{"compound": "amorphous InGaZnO_x (In/Ga/Zn molar ratio 1/2/1)", "system": "Zn atom (neighbours O at 1.97, 1.97, 2.03 and 2.07 Å; nearest metal Ga at 2.78 Å; 2.9 Å from the defect) at interstitial H (charge +1; as a hydroxyl; nearest metals Ga at 2.5 Å, Ga at 2.5 Å, Zn at 2.9 Å, In at 3.0 Å and In at 3.9 Å)", "method": "LAK on r²SCAN geometries", "remark": "such values missed their lab check; a learned potential made the glass", "zinc-67 quadrupolar coupling C_Q [MHz]": -20.8, "electric field gradient asymmetry parameter": 0.84}
{"compound": "GaP", "space_group": "F-43m", "system": "Si on Ga's site at the P core of the 30° Shockley partial, Burgers vector 1/6⟨112⟩, line along ⟨110⟩, glide plane (111), core structure: glide set, with its core atoms paired along the line, one defect per 15.4 Å of line", "method": "dielectric-dependent r²SCAN hybrid on r²SCAN geometries", "remark": "the same calculation in r2SCAN missed its lab check in Si; the core shifts or is rebuilt, so it depends on the defects' spacing; includes the potential of a charged line, which depends on the cell", "segregation energy from the bulk (charge state +1) to the dislocation core (charge state -1), Fermi level at mid-gap, sign chosen so that positive means attraction [eV]": 0.47}
{"compound": "Ta2AlC", "space_group": "No. 194", "system": "Ge in an interstitial position (Ge_i)", "method": "PBEsol on r²SCAN geometries", "remark": "not checked against measurements", "solution energy of Ge relative to bulk Ge [eV]": 2.16}
{"compound": "clean p(2×2)-reconstructed Ge(100) surface with asymmetric dimers", "system": "band of the C-C stretch of CH3 bonded to C (mixed with the N-C stretch of CH2 bonded to C and N; the 3rd highest in wavenumber of 3 such; one mode per cell) at the reacting site after the step Hf(NEtMe)4 → Hf(NEtMe)3* + NEtMe*, cell area 1.3 nm²", "method": "PBEsol", "remark": "another conformer than in r2SCAN+rVV10; the product may have lower forms", "d_avg of the bonds involved in the stretching mode [angstrom]": 1.522}